Calculated properties

Task: estimate the PBEsol on r2SCAN geometries result for (0001) intrinsic stacking fault of type I1 with an C interstitial in Ru [P6$_{3}$/mmc, no. 194] (remark: not checked against measurements).
Answer: segregation energy at the lowest-energy site in the fault (negative = bound) -0.864 eV

Q: What does scalar-relativistic r2SCAN give for an isolated pair of neutral Ni and Os atoms (lowest electronic state found, the interaction energy over the bare nuclei's repulsion) (remark: not checked against measurements; lacks spin-orbit coupling, which matters here)?
A: The V(r)/[Z₁Z₂e²/(4πε₀r)] at a separation of 1.6 Å is 0.000201, the V(r)/[Z₁Z₂e²/(4πε₀r)] at a separation of 1.8 Å is -5.8e-05 and the V(r)/[Z₁Z₂e²/(4πε₀r)] at a separation of 2 Å is -0.000163.

Task: estimate the ωB97X-D3(BJ) result for an intermediate of the gas-phase ligand exchange NiCp2 + Al(CH3)3 → Ni(CH3)Cp + Al(CH3)2Cp (triplet, with both the old and the new bonds).
Answer: Ni-C internuclear distance for the bond broken in going from reactants to products 2.31 Å, Ni-C MBO (bond broken on reaction) 0.83, Al-C internuclear distance for the bond broken in going from reactants to products 2.08 Å, Al-C MBO (bond broken on reaction) 0.65, Ni–C distance (bond formed in the reaction) 2.17 Å and Mayer bond order for the nickel–carbon bond established in the course of the reaction 0.52

Task: estimate the rev-vdW-DF2 result for an ordered monolayer of the carboxylic acid C13H26O2 (R-COOH → RCOO* + H*, R = dodecyl, H* on a surface anion) on pristine anatase TiO$_{2}$(101) (3.45 molecules per square nanometre, with 2 in the computational cell) (remark: not checked against measurements).
Answer: energy of reaction per attached molecule starting from the unfunctionalised substrate and the gas (negative if downhill) -2.17 eV and ΔE$_{rxn}$ per unit area (vs uncoated surface + gas, negative if exothermic) -7.5 eV/nm²